Relaxed structures from a DFT study of Cu on Zn's site at the perfect screw dislocation in ZnS (F-43m)

They can include metastable forms and reference structures, such as a clean host or a free molecule. Learned potentials proposed many of the starting structures, and made any amorphous part.

The defect in the dipole's cell (CuS288Zn287, charge +1, net moment 1.4 μB), relaxed in r2SCAN:
576
Lattice="20.1315 -18.6379 1.9058 19.5898 18.6379 -1.9058 0 0 15.2456" pbc="T T T"
Zn 24.977 6.636 -0.652
Zn 13.949 9.653 -0.69
Zn 27.186 9.74 -0.747
S 24.98 8.968 -0.603
S 13.954 11.98 -0.645
S 22.779 5.847 -0.54
Zn 18.36 6.573 -0.533
S 18.363 8.905 -0.543
Zn 20.559 9.703 -0.514
S 20.549 12.034 -0.396
Zn 16.143 12.767 -0.44
Zn 22.743 12.832 -0.432
S 16.107 15.09 -0.182
S 22.694 15.162 -0.204
Zn 18.284 15.903 -0.132
S 1.875 -0.384 0.168
Zn 4.056 0.427 0.218
Zn 37.158 0.343 0.257
Zn 11.918 -2.744 0.399
S 34.969 -0.47 0.352
S 8.467 -0.349 0.411
S 4.029 2.752 0.445
S 29.708 -3.379 0.496
Zn 32.724 3.436 0.642
Zn 6.218 3.541 0.619
S 6.225 5.87 0.665
Zn 29.673 -5.72 0.757
Zn 30.508 0.312 0.758
S 30.523 2.65 0.848
S 32.712 5.774 0.789
Zn 8.433 6.62 0.882
Zn 10.635 9.738 0.937
Zn 28.296 6.609 1.022
Zn 9.794 -5.765 1.128
S 10.654 2.683 1.064
S 12.85 5.786 1.117
S 28.291 8.945 1.131
Zn 10.632 0.354 1.159
S 26.086 5.864 1.239
S 15.056 8.887 1.229
S 7.592 -6.56 1.308
Zn 12.862 3.448 1.266
Zn 26.083 3.536 1.288
Zn 15.054 6.555 1.276
Zn 23.868 9.735 1.319
S 9.807 -3.431 1.362
S 17.284 2.682 1.441
S 19.472 5.812 1.38
Zn 21.668 6.61 1.368
S 21.67 8.942 1.385
Zn 17.255 9.669 1.361
Cu 31.784 -2.749 1.504
S 28.328 -0.348 1.495
S 23.892 2.748 1.459
Zn 19.478 3.481 1.488
S 17.249 11.999 1.463
S 23.86 12.068 1.452
Zn 19.439 12.8 1.523
Zn 5.29 -2.665 1.636
S 15.129 -0.457 1.568
S 21.742 -0.385 1.736
Zn 17.314 0.352 1.655
Zn 23.923 0.425 1.685
Zn 21.577 15.936 1.733
S 19.393 15.128 1.754
S 19.667 -3.509 2.057
Zn 15.255 -2.763 2.074
Zn 21.852 -2.703 2.076
S 5.165 -0.358 2.106
S 38.298 -0.419 2.127
Zn 0.761 0.391 2.096
S 26.315 -3.444 2.213
Zn 19.742 -15.159 2.324
S 17.519 -6.636 2.348
Zn 19.709 -5.838 2.287
S 13.084 -3.556 2.311
Zn 28.497 -2.614 2.281
Zn 33.809 0.279 2.31
Zn 7.336 0.451 2.319
S 17.549 -15.963 2.372
S 19.741 -12.826 2.431
Zn 21.937 -12.028 2.442
S 21.943 -9.693 2.425
Zn 17.523 -8.968 2.449
S 24.141 -6.565 2.355
Zn 15.324 -12.089 2.535
Zn 24.141 -8.9 2.49
Zn 26.343 -5.781 2.465
S 31.633 -0.576 2.543
S 33.819 2.629 2.518
S 7.334 2.77 2.535
S 15.327 -9.755 2.581
Zn 13.105 -5.873 2.555
S 28.565 -9.68 2.675
S 30.768 -6.56 2.711
Zn 31.607 6.577 2.72
Zn 29.404 3.472 2.791
S 9.541 5.822 2.817
Zn 10.904 -8.922 2.865
Zn 9.537 3.485 2.924
S 29.403 5.809 2.897
S 11.738 8.928 2.874
S 10.903 -6.585 2.987
Zn 11.744 6.59 2.993
Zn 32.966 -5.828 3.126
Zn 13.942 9.681 3.11
Zn 27.186 9.74 3.064
S 13.938 12.017 3.149
Zn 6.473 -5.787 3.246
S 11.805 -0.519 3.215
S 13.968 2.654 3.204
S 27.197 2.765 3.182
S 16.163 5.782 3.198
Zn 24.977 6.636 3.159
S 24.98 8.968 3.208
Zn 16.166 3.447 3.325
S 22.779 5.847 3.271
Zn 18.361 6.574 3.279
S 18.363 8.906 3.27
Zn 20.559 9.703 3.298
S 32.97 -3.499 3.35
Zn 8.588 -2.621 3.424
Zn 13.98 0.311 3.425
Zn 27.202 0.448 3.399
S 20.592 2.717 3.406
Zn 22.783 3.517 3.361
S 20.549 12.035 3.416
Zn 16.137 12.775 3.369
Zn 22.743 12.832 3.38
S 6.419 -3.449 3.494
S 18.442 -0.417 3.591
S 25.031 -0.361 3.607
Zn 20.627 0.389 3.619
S 16.107 15.097 3.632
S 22.694 15.162 3.61
Zn 35.142 -2.752 3.651
Zn 18.286 15.906 3.683
Zn 18.551 -2.736 3.941
S 16.372 -3.542 3.998
S 22.98 -3.475 4.007
S 1.877 -0.383 3.979
Zn 4.058 0.426 4.029
Zn 25.169 -2.668 4.069
Zn 37.177 0.357 4.064
S 20.86 -15.92 4.215
S 20.824 -6.602 4.205
Zn 16.408 -5.867 4.25
Zn 23.018 -5.805 4.239
Zn 11.917 -2.744 4.211
S 34.992 -0.451 4.159
S 8.467 -0.349 4.222
Zn 16.426 -15.203 4.299
Zn 23.05 -15.119 4.26
S 23.049 -12.788 4.35
Zn 18.627 -12.068 4.343
Zn 20.828 -8.935 4.323
S 29.685 -3.427 4.346
S 4.029 2.751 4.256
S 16.43 -12.866 4.424
S 18.633 -9.733 4.352
S 25.253 -9.666 4.412
S 14.219 -6.651 4.449
S 27.459 -6.555 4.403
Zn 6.219 3.538 4.43
Zn 25.246 -12 4.463
Zn 14.217 -8.981 4.5
Zn 32.723 3.443 4.453
S 6.224 5.867 4.477
Zn 27.458 -8.894 4.555
Zn 29.662 -5.759 4.582
Zn 30.493 0.35 4.563
S 32.712 5.78 4.599
S 12.011 -9.725 4.739
S 30.515 2.678 4.658
Zn 8.431 6.613 4.694
Zn 28.296 6.609 4.831
Zn 10.632 9.721 4.753
Zn 9.794 -5.765 4.939
S 10.654 2.684 4.874
S 12.849 5.788 4.926
S 28.291 8.945 4.941
Zn 10.632 0.355 4.969
S 26.086 5.864 5.05
S 15.05 8.897 5.03
S 7.591 -6.56 5.12
Zn 12.862 3.45 5.076
Zn 26.084 3.536 5.099
Zn 15.051 6.562 5.083
Zn 23.868 9.734 5.131
S 9.807 -3.431 5.174
S 19.472 5.812 5.191
Zn 21.669 6.61 5.18
S 21.669 8.942 5.197
Zn 17.251 9.673 5.171
Zn 31.799 -2.724 5.288
S 28.33 -0.353 5.309
S 17.285 2.682 5.252
S 23.893 2.747 5.27
Zn 19.478 3.481 5.299
S 17.243 12.004 5.272
S 23.86 12.068 5.265
Zn 19.435 12.801 5.334
Zn 5.29 -2.665 5.449
S 15.129 -0.457 5.379
S 21.742 -0.385 5.547
Zn 17.314 0.352 5.466
Zn 23.923 0.423 5.496
Zn 21.575 15.935 5.546
S 19.39 15.128 5.569
S 19.668 -3.509 5.867
Zn 15.255 -2.763 5.885
Zn 21.854 -2.704 5.883
S 5.165 -0.358 5.918
S 38.302 -0.415 5.938
Zn 0.765 0.392 5.907
S 26.29 -3.45 6.028
Zn 19.748 -15.154 6.134
Zn 19.709 -5.838 6.097
S 13.084 -3.556 6.122
Zn 28.462 -2.625 6.099
Zn 33.842 0.316 6.113
Zn 7.336 0.449 6.131
S 17.555 -15.953 6.183
S 19.742 -12.823 6.241
S 21.942 -9.693 6.236
S 17.519 -6.636 6.159
S 24.136 -6.569 6.166
Zn 15.325 -12.086 6.345
Zn 21.938 -12.027 6.253
Zn 17.524 -8.967 6.259
Zn 24.139 -8.903 6.301
Zn 26.337 -5.787 6.277
S 31.667 -0.515 6.323
S 33.831 2.655 6.328
S 7.333 2.768 6.347
S 15.327 -9.753 6.392
Zn 13.105 -5.873 6.366
S 28.561 -9.688 6.488
S 30.765 -6.582 6.533
Zn 31.608 6.58 6.532
Zn 29.401 3.482 6.607
S 9.539 5.817 6.629
Zn 10.904 -8.921 6.675
Zn 9.536 3.481 6.736
S 29.403 5.816 6.71
S 11.738 8.917 6.689
S 10.903 -6.585 6.798
Zn 11.743 6.581 6.806
Zn 13.944 9.662 6.928
Zn 27.187 9.739 6.875
Zn 32.966 -5.865 6.964
S 11.804 -0.519 7.026
S 13.968 2.654 7.014
S 27.197 2.765 6.993
S 16.161 5.784 7.004
Zn 24.978 6.635 6.97
S 24.98 8.967 7.019
S 13.943 11.991 6.976
Zn 6.472 -5.788 7.058
Zn 16.165 3.448 7.134
S 22.78 5.846 7.082
Zn 18.359 6.575 7.089
S 18.36 8.908 7.079
Zn 20.557 9.703 7.109
S 32.946 -3.55 7.202
Zn 8.587 -2.622 7.236
Zn 13.98 0.311 7.235
Zn 27.201 0.448 7.21
S 20.592 2.716 7.217
Zn 22.783 3.517 7.172
S 20.545 12.035 7.228
Zn 16.135 12.772 7.183
Zn 22.74 12.832 7.192
S 6.418 -3.45 7.307
S 18.442 -0.418 7.402
S 25.03 -0.36 7.42
Zn 20.627 0.389 7.43
S 16.093 15.095 7.443
S 22.69 15.162 7.425
Zn 35.117 -2.759 7.458
Zn 18.274 15.903 7.496
S 16.372 -3.542 7.809
S 22.971 -3.476 7.82
Zn 18.552 -2.736 7.751
S 1.877 -0.383 7.791
Zn 4.058 0.426 7.841
Zn 25.156 -2.667 7.884
Zn 37.177 0.354 7.875
S 20.861 -15.919 8.026
S 20.822 -6.601 8.016
Zn 11.918 -2.744 8.022
S 34.991 -0.456 7.966
S 8.466 -0.35 8.035
Zn 16.438 -15.189 8.111
Zn 23.051 -15.119 8.072
Zn 20.829 -8.934 8.135
Zn 16.409 -5.867 8.061
Zn 23.015 -5.806 8.05
S 4.029 2.75 8.068
S 16.435 -12.855 8.236
S 23.049 -12.788 8.161
Zn 18.631 -12.063 8.155
S 18.634 -9.729 8.163
S 25.251 -9.668 8.224
S 27.454 -6.559 8.215
S 29.673 -3.431 8.159
Zn 6.218 3.537 8.242
Zn 25.246 -12.002 8.275
Zn 14.218 -8.979 8.311
S 14.219 -6.65 8.26
Zn 32.726 3.448 8.265
S 6.223 5.866 8.288
Zn 27.455 -8.897 8.367
Zn 29.656 -5.763 8.393
Zn 30.5 0.355 8.374
S 32.713 5.785 8.411
S 30.518 2.682 8.468
Zn 8.431 6.611 8.506
S 12.012 -9.722 8.551
Zn 28.296 6.611 8.646
Zn 10.631 9.717 8.565
S 10.653 2.681 8.687
S 12.849 5.783 8.739
Zn 9.795 -5.765 8.75
Zn 10.631 0.353 8.782
S 15.054 8.885 8.846
S 28.291 8.947 8.754
S 7.592 -6.56 8.931
Zn 12.861 3.446 8.889
Zn 26.083 3.537 8.91
S 26.087 5.864 8.862
Zn 15.053 6.553 8.896
Zn 23.868 9.733 8.941
S 9.808 -3.431 8.985
S 19.472 5.812 9.001
Zn 21.668 6.609 8.99
S 21.669 8.941 9.006
Zn 17.251 9.671 8.984
Zn 31.782 -2.742 9.127
S 28.333 -0.351 9.118
S 17.284 2.682 9.062
S 23.893 2.748 9.082
Zn 19.478 3.481 9.11
S 17.241 12.002 9.086
S 23.86 12.067 9.074
Zn 19.432 12.801 9.147
S 15.128 -0.457 9.19
Zn 5.286 -2.667 9.262
Zn 17.314 0.352 9.277
Zn 23.922 0.425 9.308
S 21.742 -0.385 9.359
S 19.376 15.127 9.385
Zn 21.564 15.934 9.36
S 19.665 -3.509 9.68
Zn 15.256 -2.763 9.696
Zn 21.85 -2.704 9.697
S 5.163 -0.359 9.731
Zn 0.763 0.39 9.719
S 26.283 -3.45 9.839
S 38.299 -0.417 9.75
Zn 19.749 -15.155 9.945
Zn 19.709 -5.837 9.91
S 13.085 -3.556 9.933
Zn 28.453 -2.622 9.91
Zn 33.844 0.312 9.919
Zn 7.334 0.448 9.943
S 17.556 -15.955 9.994
S 21.941 -9.694 10.047
S 17.519 -6.635 9.971
S 24.133 -6.569 9.978
S 19.743 -12.823 10.053
Zn 21.938 -12.027 10.065
Zn 17.524 -8.966 10.072
Zn 24.138 -8.903 10.113
Zn 26.333 -5.787 10.088
S 31.669 -0.523 10.128
S 33.832 2.652 10.138
Zn 15.326 -12.083 10.158
S 15.328 -9.751 10.204
Zn 13.106 -5.873 10.178
S 7.331 2.767 10.159
S 28.56 -9.691 10.3
S 30.762 -6.586 10.343
Zn 31.608 6.581 10.344
Zn 29.403 3.481 10.419
S 9.538 5.816 10.442
Zn 10.905 -8.92 10.487
Zn 9.535 3.48 10.548
S 29.404 5.815 10.523
S 11.737 8.914 10.502
S 10.904 -6.584 10.61
Zn 11.743 6.578 10.618
Zn 13.945 9.651 10.741
Zn 27.187 9.739 10.688
Zn 32.963 -5.874 10.779
S 11.804 -0.52 10.838
S 13.968 2.652 10.826
S 27.198 2.767 10.805
S 16.162 5.78 10.818
Zn 24.978 6.635 10.782
S 24.98 8.967 10.831
S 13.945 11.979 10.787
Zn 6.473 -5.789 10.869
Zn 16.165 3.445 10.947
S 22.779 5.847 10.894
Zn 18.36 6.573 10.9
S 18.362 8.905 10.89
Zn 20.558 9.702 10.919
S 32.938 -3.56 11.04
Zn 8.588 -2.622 11.046
Zn 13.98 0.31 11.047
Zn 27.202 0.45 11.019
S 20.592 2.716 11.029
Zn 22.783 3.517 10.984
S 20.549 12.034 11.036
Zn 16.132 12.769 10.997
Zn 22.743 12.831 11.002
S 6.419 -3.451 11.117
S 18.441 -0.417 11.213
S 25.031 -0.359 11.231
Zn 20.626 0.389 11.242
S 22.693 15.161 11.231
Zn 35.11 -2.765 11.273
S 16.066 15.091 11.271
Zn 18.254 15.899 11.314
S 16.372 -3.542 11.621
S 22.97 -3.475 11.633
Zn 18.552 -2.736 11.564
S 1.872 -0.385 11.605
Zn 25.154 -2.665 11.697
Zn 4.053 0.424 11.654
Zn 37.174 0.352 11.686
S 20.861 -15.92 11.838
S 20.822 -6.601 11.829
Zn 11.918 -2.744 11.834
S 34.989 -0.46 11.776
S 8.467 -0.351 11.846
Zn 16.438 -15.191 11.921
Zn 23.051 -15.12 11.883
Zn 20.829 -8.934 11.947
Zn 16.409 -5.867 11.873
Zn 23.016 -5.805 11.863
S 4.026 2.749 11.881
S 16.435 -12.857 12.047
S 23.048 -12.789 11.973
Zn 18.631 -12.063 11.966
S 18.635 -9.729 11.975
S 25.249 -9.669 12.035
S 27.45 -6.56 12.025
S 29.664 -3.432 11.963
Zn 25.245 -12.002 12.086
Zn 14.218 -8.979 12.123
S 14.219 -6.65 12.072
Zn 32.727 3.445 12.076
Zn 6.216 3.537 12.054
S 6.221 5.866 12.1
Zn 27.454 -8.897 12.177
Zn 29.651 -5.763 12.2
Zn 30.505 0.348 12.185
S 32.714 5.781 12.222
S 30.52 2.675 12.279
Zn 8.429 6.611 12.318
S 12.012 -9.722 12.363
Zn 10.627 9.715 12.377
S 10.653 2.681 12.499
Zn 28.297 6.608 12.46
Zn 9.795 -5.766 12.562
Zn 10.632 0.353 12.593
S 12.849 5.784 12.552
S 28.292 8.944 12.567
S 7.592 -6.561 12.742
Zn 12.861 3.446 12.701
Zn 26.084 3.537 12.722
S 26.087 5.864 12.674
Zn 15.054 6.551 12.709
S 15.056 8.883 12.661
S 9.808 -3.432 12.796
S 19.472 5.812 12.813
Zn 21.668 6.609 12.802
S 21.67 8.942 12.818
Zn 17.254 9.668 12.794
Zn 23.868 9.734 12.753
S 28.334 -0.348 12.927
S 17.284 2.682 12.875
S 23.893 2.748 12.894
Zn 19.478 3.481 12.922
S 17.248 11.999 12.894
S 23.861 12.068 12.886
Zn 31.77 -2.763 12.966
S 15.128 -0.457 13.002
Zn 19.438 12.799 12.956
Zn 5.289 -2.666 13.07
Zn 17.314 0.352 13.089
Zn 23.922 0.425 13.12
S 21.742 -0.384 13.171
S 19.389 15.126 13.185
Zn 21.574 15.935 13.166
S 19.667 -3.509 13.492
Zn 15.255 -2.763 13.509
Zn 21.852 -2.703 13.512
S 5.164 -0.359 13.541
Zn 0.755 0.388 13.533
S 26.285 -3.447 13.649
S 38.29 -0.42 13.566
Zn 19.709 -5.837 13.722
S 13.084 -3.556 13.745
Zn 28.455 -2.614 13.72
Zn 33.842 0.305 13.73
S 17.555 -15.956 13.805
Zn 19.748 -15.156 13.757
S 17.519 -6.635 13.783
S 24.136 -6.567 13.79
Zn 7.335 0.449 13.754
S 19.743 -12.824 13.865
Zn 21.938 -12.027 13.876
S 21.942 -9.693 13.859
Zn 17.524 -8.967 13.883
Zn 24.14 -8.901 13.925
Zn 26.336 -5.783 13.899
S 31.67 -0.536 13.94
S 33.83 2.646 13.949
Zn 15.326 -12.085 13.969
S 15.328 -9.752 14.016
Zn 13.105 -5.873 13.99
S 7.332 2.768 13.97
S 28.557 -9.69 14.111
S 30.757 -6.589 14.151
Zn 29.408 3.468 14.235
Zn 31.608 6.576 14.156
Zn 10.904 -8.921 14.3
S 9.539 5.819 14.252
S 29.405 5.806 14.335
S 11.739 8.919 14.312
S 10.903 -6.585 14.422
Zn 9.535 3.482 14.36
Zn 11.743 6.583 14.43
Zn 32.964 -5.902 14.588
S 11.804 -0.519 14.65
S 13.968 2.653 14.638
S 27.198 2.766 14.617
S 16.162 5.78 14.632
Zn 6.473 -5.788 14.68
Zn 27.202 0.449 14.83
S 20.592 2.717 14.84
Zn 16.166 3.446 14.759
Zn 22.783 3.517 14.795
S 32.897 -3.601 14.894
S 6.42 -3.45 14.927
Zn 8.588 -2.622 14.857
Zn 13.98 0.311 14.859
S 18.441 -0.417 15.025
S 25.031 -0.36 15.042
Zn 35.074 -2.777 15.113
Zn 20.626 0.389 15.054
S 16.372 -3.542 15.433
S 22.977 -3.474 15.446
Zn 18.551 -2.736 15.376
Zn 25.164 -2.666 15.512
S 20.824 -6.601 15.64
S 20.858 -15.922 15.651
Zn 16.436 -15.194 15.732
Zn 23.048 -15.119 15.696
Zn 16.408 -5.868 15.685
Zn 23.018 -5.804 15.675
S 23.05 -12.787 15.785
Zn 18.63 -12.064 15.777
S 18.635 -9.73 15.786
S 25.257 -9.661 15.847
Zn 20.83 -8.934 15.758
S 27.47 -6.539 15.835
S 16.434 -12.86 15.859
Zn 25.247 -11.996 15.898
Zn 14.218 -8.981 15.935
S 14.218 -6.651 15.884
Zn 27.462 -8.882 15.989
S 12.011 -9.725 16.175
